First-principles data

- orthorhombic Al3Zr2Hf2 [Cmmm]: vdW-DF3-opt1 density of states within about 0.4 eV of the Fermi level 0.583 states/eV per atom
- tetragonal Cr8N [P4_2/mnm], neutral N monovacancy, 36-atom simulation cell: r2SCAN+rVV10 (remark: doubtful: the cells may be in different spin or electronic states, so their differences needn't come from the stated change) density of states within about 0.4 eV of the Fermi level 0.364 states/eV per atom
- B2 AlRu [Pm-3m]: HSE06 density of states within about 0.4 eV of the Fermi level 0.606 states/eV per atom
- monoclinic V5S8 [C2/m], vanadium-site Cl (site 3 of 3), 1 out of 10: r²SCAN density of states within about 0.4 eV of the Fermi level 0.355 states/eV per atom, spin polarisation near the Fermi level 96.26 %, net spin moment of the cell 14 μB, largest spin moment on one atom 1.836 μB
- tetragonal Ga4CuNi3Ca2 [P-4m2]: HISS density of states within about 0.4 eV of the Fermi level 0.384 states/eV per atom
- cubic Cr3Si [Pm-3n], Si-site Mn, 1 out of 8: r²SCAN density of states within about 0.4 eV of the Fermi level 0.674 states/eV per atom, spin polarisation near the Fermi level 1.70 %, net spin moment of the cell 2.74 μB, largest spin moment on one atom 2.736 μB
- monoclinic Nb2PdS6 [C2/m]: rVV10 density of states within about 0.4 eV of the Fermi level 0.170 states/eV per atom
- gamma′-AlPt3, Al-site Pd, dopant: Pd, 25%: optB88-vdW density of states within about 0.4 eV of the Fermi level 0.868 states/eV per atom
- Cr2CoGe [F-43m], Sn substituting for Ge, 1 in 8: SOGGA (remark: doubtful) density of states within about 0.4 eV of the Fermi level 0.951 states/eV per atom, spin polarisation near the Fermi level 69.00 %, net spin moment of the cell 8.318 μB, largest spin moment on one atom 1.790 μB
- trigonal Pt2Zr2SSe7 [P3m1], Se-site P (site 3 of 7), 1 out of 21: rVV10 density of states within about 0.4 eV of the Fermi level 0.183 states/eV per atom
- tetragonal HfTiCN [P4mm], Ti-site Zr (next to 5 C and 1 N), 1 out of 12: OFR2 density of states within about 0.4 eV of the Fermi level 0.289 states/eV per atom
- monoclinic Sn2TlAl3La3 [Cm]: r²SCAN density of states within about 0.4 eV of the Fermi level 0.370 states/eV per atom, energy of mixing from La3Tl4Sn2 and La3Al4Sn2 in the C2/m structure 25.94 meV/atom
- HfTaNbC3 [P4mm], W substituting for Ta (site 2 of 2), 1 in 8: r2SCAN+D3(BJ)+SOC density of states within about 0.4 eV of the Fermi level 0.285 states/eV per atom
- monoclinic Sn3Si5C3Ge5 [Pm], neutral Si monovacancy (site 2 of 5), 32-atom simulation cell: PBEsol density of states within about 0.4 eV of the Fermi level 0.183 states/eV per atom
- trigonal Cu2YAs2 [P-3m1], neutral Y monovacancy, 30-atom simulation cell: HSE06 density of states within about 0.4 eV of the Fermi level 0.416 states/eV per atom
- L12 Al3U, neutral Al monovacancy, 32-atom simulation cell: r²SCAN density of states within about 0.4 eV of the Fermi level 0.669 states/eV per atom, net spin moment of the cell 0.000 μB, largest spin moment on one atom 2.423 μB
- RhNiCu2Al4 [Amm2]: r2SCAN+SOC density of states within about 0.4 eV of the Fermi level 0.304 states/eV per atom
- hexagonal InAuZr [P6_3mc]: HSE12s density of states within about 0.4 eV of the Fermi level 0.250 states/eV per atom
- monoclinic MoTi7CN3 [Cm], neutral Ti monovacancy (site 6 of 7), 36-atom simulation cell: r2SCAN+SOC density of states within about 0.4 eV of the Fermi level 0.547 states/eV per atom
- Ti2NbAl9 [C2/m], Ga substituting for Al (site 2 of 5), 1 in 27: rev-vdW-DF2 density of states within about 0.4 eV of the Fermi level 0.357 states/eV per atom
- tetragonal SnCrO4 [I-4m2], neutral Cr self-interstitial, 30-atom simulation cell: PBEsol density of states within about 0.4 eV of the Fermi level 0.228 states/eV per atom, spin polarisation near the Fermi level 96.99 %, net spin moment of the cell 16 μB
- A15 V3Si, vanadium-site Cr, dopant: Cr, 16.7%: r²SCAN density of states within about 0.4 eV of the Fermi level 1.053 states/eV per atom
- LaRh6Se8 [R-3], neutral Se vacancy (3-fold site), 30-atom cell: optB88-vdW density of states within about 0.4 eV of the Fermi level 0.554 states/eV per atom
- trigonal Mo2C [P-31m]: HSE06 density of states within about 0.4 eV of the Fermi level 0.512 states/eV per atom
- trigonal AlNiYb [P31m], Yb-site Sc, 1 out of 9: HISS density of states within about 0.4 eV of the Fermi level 0.492 states/eV per atom
- hexagonal Cu2CaGe [P6_3/mmc], neutral Cu self-interstitial, 32-atom simulation cell: PBEsol density of states within about 0.4 eV of the Fermi level 0.332 states/eV per atom
- trigonal Al8Sc3La [P3m1], Sc-site Hf (next to 12 Al, 1 La and 3 Sc), 1 out of 9: r²SCAN density of states within about 0.4 eV of the Fermi level 0.520 states/eV per atom
- Sn3Ge8Si3 [P1]: PBEsol density of states within about 0.4 eV of the Fermi level 0.101 states/eV per atom
- orthorhombic W3Nb13 [Amm2]: HSE06 density of states within about 0.4 eV of the Fermi level 0.998 states/eV per atom
- D024 Pt3Ti: OFR2 (remark: doubtful: the average over energy may be far from the value at the Fermi level itself, and can even change the other way) density of states within about 0.4 eV of the Fermi level 0.539 states/eV per atom
- HfZrTiNi4As2P2 [Pm]: WC (remark: doubtful: the average over energy may be far from the value at the Fermi level itself, and can even change the other way) density of states within about 0.4 eV of the Fermi level 0.393 states/eV per atom
- tetragonal Fe4Y3Si4 [I-42m]: MN15-L density of states within about 0.4 eV of the Fermi level 0.783 states/eV per atom